{"compound": "amorphous InZnO_x (In/Zn = 2/1)", "system": "O atom (bonded to 4 In and 1 Zn; 3.38 Å from the defect) at interstitial H (charge +1; as a hydroxyl; nearest metals Zn at 2.4 Å, Zn at 2.5 Å, In at 2.6 Å, Zn at 2.6 Å and Zn at 3.0 Å)", "method": "r²SCAN", "remark": "not checked against measurements; a learned potential made the glass; without the cell's charged background, about 0.2 eV higher per unit of positive charge; with the core hole its sign may differ", "initial-state O 1s binding-energy shift (relative to its element's mean in the defect-free film) [eV]": 0.22, "initial-state O 1s binding-energy shift (relative to the same atom without the defect) [eV]": 0.14}
{"compound": "amorphous InGaO_x (In/Ga = 1/2)", "system": "O atom (bonded to 1 In and 2 Ga; to 3 Ga without the defect; 1.67 Å from the defect) at an O vacancy with two H 3.5 and 4.1 Å away (charge 0; as two H on metals; the missing O was bonded to 1 In and 2 Ga; the metals nearest to the vacant site are Ga at 2.0 Å, In at 2.0 Å, Ga at 2.3 Å, In at 3.0 Å and In at 3.5 Å)", "method": "r²SCAN", "remark": "not checked against measurements; a learned potential made the glass; with the core hole its sign may differ", "initial-state O 1s binding-energy shift (relative to its element's mean in the defect-free film) [eV]": 0.35, "initial-state O 1s binding-energy shift (relative to the same atom without the defect) [eV]": 0.46}
{"compound": "amorphous Ga-Zn oxide (Ga:Zn = 5:1)", "system": "O atom (bonded to 3 Ga; 3.70 Å from the defect) at an O vacancy holding two H (charge 0; as two H on metals; the missing O was bonded to 2 Ga and 1 Zn; nearest metals Ga at 1.7 Å, Ga at 1.9 Å, Zn at 2.0 Å, Ga at 3.0 Å and Ga at 3.2 Å)", "method": "r²SCAN", "remark": "not checked against measurements; a learned potential made the glass; with the core hole its sign may differ", "initial-state O 1s binding-energy shift (relative to its element's mean in the defect-free film) [eV]": 0.61, "initial-state O 1s binding-energy shift (relative to the same atom without the defect) [eV]": 0.48}
{"compound": "amorphous InZnO_x (In/Zn = 1/1)", "system": "O atom (bonded to 2 In and 2 Zn; 3.95 Å from the defect) at interstitial H (charge +1; as a hydroxyl; nearest metals In at 2.6 Å, In at 2.7 Å, In at 2.8 Å, Zn at 3.0 Å and In at 3.1 Å)", "method": "r²SCAN", "remark": "not checked against measurements; a learned potential made the glass; without the cell's charged background, about 0.2 eV higher per unit of positive charge; with the core hole its sign may differ", "initial-state O 1s binding-energy shift (relative to its element's mean in the defect-free film) [eV]": -0.33, "initial-state O 1s binding-energy shift (relative to the same atom without the defect) [eV]": 0.14}
{"compound": "amorphous InZnO_x (In/Zn = 1/2)", "system": "O atom (bonded to 5 Zn; to 4 Zn without the defect; 2.93 Å from the defect) at an O vacancy holding one H (charge +1; as H on metal; the missing O was bonded to 5 Zn; nearest metals Zn at 1.9 Å, Zn at 2.0 Å, Zn at 2.1 Å, Zn at 2.4 Å and Zn at 2.5 Å)", "method": "r²SCAN", "remark": "not checked against measurements; a learned potential made the glass; without the cell's charged background, about 0.2 eV higher per unit of positive charge; with the core hole its sign may differ", "initial-state O 1s binding-energy shift (relative to its element's mean in the defect-free film) [eV]": -0.12, "initial-state O 1s binding-energy shift (relative to the same atom without the defect) [eV]": 0.04}
{"compound": "amorphous InGaO_x (In/Ga = 2/1)", "system": "O atom (bonded to 2 In and 2 Ga; 3.01 Å from the defect) at interstitial H (charge -1; as a hydroxyl; nearest metals Ga at 2.4 Å, In at 2.5 Å, In at 2.7 Å, In at 2.7 Å and In at 2.8 Å)", "method": "r²SCAN", "remark": "not checked against measurements; a learned potential made the glass; metals trap two of the electrons, and in HSE06 such forms are almost never as stable as charge +1; without the cell's charged background, about 0.2 eV higher per unit of positive charge; with the core hole its sign may differ", "initial-state O 1s binding-energy shift (relative to its element's mean in the defect-free film) [eV]": 0.74, "initial-state O 1s binding-energy shift (relative to the same atom without the defect) [eV]": 0.34}
{"compound": "a-In2O3", "system": "O atom (bonded to 4 In; 2.64 Å from the defect) at an O vacancy with one H 2.6 Å away (charge -1; as H on metal; the missing O was bonded to 4 In; the metals nearest to the vacant site are In at 1.8 Å, In at 2.1 Å, In at 2.3 Å, In at 3.0 Å and In at 3.9 Å)", "method": "r²SCAN", "remark": "not checked against measurements; a learned potential made the glass; it may ionize in a larger cell; metals trap two of the electrons, and in HSE06 such forms are almost never as stable as charge +1; without the cell's charged background, about 0.2 eV higher per unit of positive charge; with the core hole its sign may differ", "initial-state O 1s binding-energy shift (relative to its element's mean in the defect-free film) [eV]": 0.69, "initial-state O 1s binding-energy shift (relative to the same atom without the defect) [eV]": -0.05}
{"compound": "amorphous InGaZnO_x (In/Ga/Zn molar ratio 4/1/1)", "system": "O atom (bonded to 2 In, 1 Ga and 1 Zn; 2.82 Å from the defect) at interstitial H (charge -1; as a hydroxyl; nearest metals In at 2.6 Å, In at 2.7 Å, In at 2.8 Å, Zn at 3.2 Å and In at 3.2 Å)", "method": "r²SCAN", "remark": "not checked against measurements; a learned potential made the glass; it may ionize in a larger cell; metals trap two of the electrons, and in HSE06 such forms are almost never as stable as charge +1; without the cell's charged background, about 0.2 eV higher per unit of positive charge; with the core hole its sign may differ", "initial-state O 1s binding-energy shift (relative to its element's mean in the defect-free film) [eV]": 0.31, "initial-state O 1s binding-energy shift (relative to the same atom without the defect) [eV]": 0.02}
{"compound": "amorphous InGaZnO_x (In/Ga/Zn molar ratio 1/2/1)", "system": "O atom (bonded to 1 In and 2 Ga; to 2 In and 2 Ga without the defect; 3.60 Å from the defect) at interstitial H (charge +1; as a hydroxyl; nearest metals Ga at 2.4 Å, Ga at 2.5 Å, Zn at 2.9 Å, In at 3.1 Å and Ga at 3.2 Å)", "method": "r²SCAN", "remark": "not checked against measurements; a learned potential made the glass; without the cell's charged background, about 0.2 eV higher per unit of positive charge; with the core hole its sign may differ", "initial-state O 1s binding-energy shift (relative to its element's mean in the defect-free film) [eV]": 0.11, "initial-state O 1s binding-energy shift (relative to the same atom without the defect) [eV]": 0.09}
{"compound": "amorphous InGaZnO_x (In/Ga/Zn molar ratio 3/2/1)", "system": "O atom (neighbours Ga at 1.85 Å (which has 4 O), Ga at 2.00 Å (4 O), In at 2.21 Å (6 O), In at 2.32 Å (5 O); 3.21 Å from the defect) at interstitial H (charge -1; as H on metal; nearest metals In at 1.8 Å, In at 1.9 Å, Ga at 2.9 Å, Ga at 3.0 Å and Ga at 3.1 Å)", "method": "r²SCAN", "remark": "not checked against measurements; a learned potential made the glass; usually not the lowest form at this charge; includes a lasting rearrangement of the glass; without the cell's charged background, about 0.2 eV higher per unit of positive charge; with the core hole its sign may differ", "initial-state O 1s binding-energy shift (relative to its element's mean in the defect-free film) [eV]": 0.45, "initial-state O 1s binding-energy shift (relative to the same atom without the defect) [eV]": 0.47}
{"compound": "amorphous Ga-Zn oxide (Ga:Zn = 2:1)", "system": "O atom (bonded to 3 Ga; 2.64 Å from the defect) (the lower in shift of 2 such) at an O vacancy holding one H (charge +1; as H on metal; the missing O was bonded to 2 Ga and 1 Zn; nearest metals Zn at 1.7 Å, Ga at 1.8 Å, Ga at 3.1 Å, Ga at 3.3 Å and Ga at 3.3 Å)", "method": "r²SCAN", "remark": "not checked against measurements; a learned potential made the glass; without the cell's charged background, about 0.2 eV higher per unit of positive charge; with the core hole its sign may differ", "initial-state O 1s binding-energy shift (relative to its element's mean in the defect-free film) [eV]": -0.38, "initial-state O 1s binding-energy shift (relative to the same atom without the defect) [eV]": 0.02}
{"compound": "amorphous InGaZnO_x (In/Ga/Zn molar ratio 2/3/1)", "system": "O atom (bonded to 3 Ga; 2.90 Å from the defect) at an O vacancy (charge 0; the missing O was bonded to 2 In and 2 Ga; nearest metals Ga at 1.6 Å, In at 1.8 Å, In at 2.5 Å, Ga at 2.8 Å and Zn at 2.9 Å)", "method": "r²SCAN", "remark": "not checked against measurements; a learned potential made the glass; with the core hole its sign may differ", "initial-state O 1s binding-energy shift (relative to its element's mean in the defect-free film) [eV]": 0.39, "initial-state O 1s binding-energy shift (relative to the same atom without the defect) [eV]": 0.23}
{"compound": "amorphous InGaZnO_x (In/Ga/Zn molar ratio 2/1/2)", "system": "O atom (bonded to 2 In, 1 Ga and 1 Zn; 3.19 Å from the defect) at an O vacancy holding one H (charge +1; as H on metal; the missing O was bonded to 1 In, 1 Ga and 1 Zn; nearest metals Ga at 1.9 Å, Zn at 2.2 Å, Zn at 2.7 Å, In at 3.0 Å and Ga at 3.7 Å)", "method": "r²SCAN", "remark": "not checked against measurements; a learned potential made the glass; without the cell's charged background, about 0.2 eV higher per unit of positive charge; with the core hole its sign may differ", "initial-state O 1s binding-energy shift (relative to its element's mean in the defect-free film) [eV]": 0.52, "initial-state O 1s binding-energy shift (relative to the same atom without the defect) [eV]": 0.10}
{"compound": "amorphous GaZnO_x (Ga/Zn = 1/1)", "system": "O atom (bonded to 2 Ga and 1 Zn; 2.85 Å from the defect) at an O vacancy holding one H (charge +1; as H on metal; the missing O was bonded to 1 Ga and 3 Zn; nearest metals Ga at 1.9 Å, Zn at 2.1 Å, Zn at 2.7 Å, Ga at 2.8 Å and Zn at 3.1 Å)", "method": "r²SCAN", "remark": "not checked against measurements; a learned potential made the glass; without the cell's charged background, about 0.2 eV higher per unit of positive charge; with the core hole its sign may differ", "initial-state O 1s binding-energy shift (relative to its element's mean in the defect-free film) [eV]": 0.16, "initial-state O 1s binding-energy shift (relative to the same atom without the defect) [eV]": 0.17}
{"compound": "amorphous InGaZnO_x (In/Ga/Zn molar ratio 1/4/1)", "system": "O atom (bonded to 3 Ga; 3.64 Å from the defect) at an O vacancy (charge +2; the missing O was bonded to 1 In, 2 Ga and 1 Zn; nearest metals Ga at 1.9 Å, Zn at 2.2 Å, In at 2.3 Å, Ga at 2.4 Å and Ga at 3.5 Å)", "method": "r²SCAN", "remark": "not checked against measurements; a learned potential made the glass; includes a lasting rearrangement of the glass; without the cell's charged background, about 0.2 eV higher per unit of positive charge; with the core hole its sign may differ", "initial-state O 1s binding-energy shift (relative to its element's mean in the defect-free film) [eV]": -0.21, "initial-state O 1s binding-energy shift (relative to the same atom without the defect) [eV]": -0.19}
{"compound": "amorphous GaZnO_x (Ga/Zn = 1/2)", "system": "O atom (bonded to 1 Ga and 2 Zn; 3.96 Å from the defect) at interstitial H (charge -1; as H on metal; nearest metals Zn at 1.7 Å, Zn at 1.7 Å, Zn at 2.6 Å, Ga at 2.7 Å and Zn at 2.7 Å)", "method": "r²SCAN", "remark": "not checked against measurements; a learned potential made the glass; usually not the lowest form at this charge; without the cell's charged background, about 0.2 eV higher per unit of positive charge; with the core hole its sign may differ", "initial-state O 1s binding-energy shift (relative to its element's mean in the defect-free film) [eV]": -0.48, "initial-state O 1s binding-energy shift (relative to the same atom without the defect) [eV]": -0.45}
{"compound": "amorphous InGaZnO_x (In/Ga/Zn molar ratio 1/3/6)", "system": "O atom (bonded to 2 Ga and 1 Zn; 3.83 Å from the defect) at interstitial H (charge -1; as H on metal; nearest metals Zn at 1.6 Å, Zn at 1.8 Å, Zn at 2.6 Å, Ga at 2.9 Å and Ga at 3.4 Å)", "method": "r²SCAN", "remark": "not checked against measurements; a learned potential made the glass; usually not the lowest form at this charge; includes a lasting rearrangement of the glass; without the cell's charged background, about 0.2 eV higher per unit of positive charge; with the core hole its sign may differ", "initial-state O 1s binding-energy shift (relative to its element's mean in the defect-free film) [eV]": 0.37, "initial-state O 1s binding-energy shift (relative to the same atom without the defect) [eV]": 0.13}
{"compound": "a-Ga2O3", "system": "O atom (bonded to 3 Ga; 2.70 Å from the defect) at an O vacancy holding one H (charge -1; as H on metal; the missing O was bonded to 3 Ga; nearest metals Ga at 1.5 Å, Ga at 1.7 Å, Ga at 2.0 Å, Ga at 3.1 Å and Ga at 3.3 Å)", "method": "r²SCAN", "remark": "not checked against measurements; a learned potential made the glass; metals trap two of the electrons; without the cell's charged background, about 0.2 eV higher per unit of positive charge; with the core hole its sign may differ", "initial-state O 1s binding-energy shift (relative to its element's mean in the defect-free film) [eV]": -0.02, "initial-state O 1s binding-energy shift (relative to the same atom without the defect) [eV]": -0.14}
{"compound": "amorphous InZnO_x (In/Zn = 5/1)", "system": "O atom (bonded to 3 In and 1 Zn; 3.71 Å from the defect) at interstitial H (charge +1; as a hydroxyl; nearest metals In at 2.6 Å, In at 2.7 Å, In at 2.8 Å, In at 2.9 Å and In at 3.1 Å)", "method": "r²SCAN", "remark": "not checked against measurements; a learned potential made the glass; without the cell's charged background, about 0.2 eV higher per unit of positive charge; with the core hole its sign may differ", "initial-state O 1s binding-energy shift (relative to its element's mean in the defect-free film) [eV]": 0.17, "initial-state O 1s binding-energy shift (relative to the same atom without the defect) [eV]": 0.14}
{"compound": "amorphous InGaZnO_x (In/Ga/Zn molar ratio 2/1/1)", "system": "O atom (bonded to 1 Ga and 2 Zn; 3.41 Å from the defect) at interstitial H (charge +1; as a hydroxyl; nearest metals Zn at 2.6 Å, In at 2.7 Å, In at 3.0 Å, In at 3.0 Å and In at 3.0 Å)", "method": "r²SCAN", "remark": "not checked against measurements; a learned potential made the glass; includes a lasting rearrangement of the glass; without the cell's charged background, about 0.2 eV higher per unit of positive charge; with the core hole its sign may differ", "initial-state O 1s binding-energy shift (relative to its element's mean in the defect-free film) [eV]": 0.20, "initial-state O 1s binding-energy shift (relative to the same atom without the defect) [eV]": 0.02}
{"compound": "amorphous InGaO_x (In/Ga = 3/1)", "system": "O atom (bonded to 3 In and 1 Ga; to 1 In and 2 Ga without the defect; 1.79 Å from the defect) at an O vacancy (charge +2; the missing O was bonded to 2 In and 1 Ga; nearest metals Ga at 2.3 Å, In at 2.5 Å, In at 2.5 Å, Ga at 2.6 Å and In at 2.9 Å)", "method": "r²SCAN", "remark": "not checked against measurements; a learned potential made the glass; without the cell's charged background, about 0.2 eV higher per unit of positive charge; with the core hole its sign may differ", "initial-state O 1s binding-energy shift (relative to its element's mean in the defect-free film) [eV]": 0.14, "initial-state O 1s binding-energy shift (relative to the same atom without the defect) [eV]": 0.27}
{"compound": "amorphous GaZnO_x (Ga/Zn = 1/5)", "system": "O atom (bonded to 1 Ga and 3 Zn; 3.80 Å from the defect) at an O vacancy (charge 0; the missing O was bonded to 1 Ga and 3 Zn; nearest metals Ga at 1.6 Å, Zn at 1.7 Å, Zn at 2.6 Å, Zn at 2.8 Å and Ga at 3.2 Å)", "method": "r²SCAN", "remark": "not checked against measurements; a learned potential made the glass; with the core hole its sign may differ", "initial-state O 1s binding-energy shift (relative to its element's mean in the defect-free film) [eV]": 0.91, "initial-state O 1s binding-energy shift (relative to the same atom without the defect) [eV]": 0.12}
{"compound": "amorphous In-Ga-Zn oxide (In:Ga:Zn = 1:1:4)", "system": "O atom (bonded to 1 Ga and 2 Zn; 2.98 Å from the defect) at an O vacancy (charge 0; the missing O was bonded to 2 Ga and 2 Zn; nearest metals Ga at 1.5 Å, Ga at 1.6 Å, Zn at 2.5 Å, Zn at 2.8 Å and Zn at 3.3 Å)", "method": "r²SCAN", "remark": "not checked against measurements; a learned potential made the glass; includes a lasting rearrangement of the glass; with the core hole its sign may differ", "initial-state O 1s binding-energy shift (relative to its element's mean in the defect-free film) [eV]": 0.05, "initial-state O 1s binding-energy shift (relative to the same atom without the defect) [eV]": -0.06}
{"compound": "amorphous InGaO_x (In/Ga = 1/1)", "system": "O atom (bonded to 3 In; 2.80 Å from the defect) at an O vacancy (charge +2; the missing O was bonded to 1 In and 2 Ga; nearest metals In at 2.4 Å, Ga at 2.9 Å, In at 3.3 Å, Ga at 3.4 Å and Ga at 3.5 Å)", "method": "r²SCAN", "remark": "not checked against measurements; a learned potential made the glass; includes a lasting rearrangement of the glass; without the cell's charged background, about 0.2 eV higher per unit of positive charge; with the core hole its sign may differ", "initial-state O 1s binding-energy shift (relative to its element's mean in the defect-free film) [eV]": -0.15, "initial-state O 1s binding-energy shift (relative to the same atom without the defect) [eV]": 0.24}